First-principles data

an O vacancy near the interface of amorphous HfO2 on amorphous InGaZn4O7, 5.5 Å into the amorphous InGaZn4O7 from interface 1, at a site bonded to 1 In + 3 Zn
functional: TASK
remark: one site in one model; the glass itself may hold the carrier; a nearby site is lower; a lower state of another sort isn't counted; not converged with the cell's size; a lower structure may be missing; the same calculation in HSE06 missed its lab check
+2/0 trap level above the valence band edge of amorphous InGaZn₄O₇: 1.56 eV

tin on the zinc site near the interface of a-Al₂O₃ on a-InGaZn₄O₇, within non-crystalline InGaZn₄O₇, 0.3 Å from interface no. 1
functional: HSE
remark: one site in one model; a metastable level; the glass itself may hold the carrier; this method missed its lab check
+1/0 trap level above the valence band edge of amorphous InGaZn₄O₇: 2.27 eV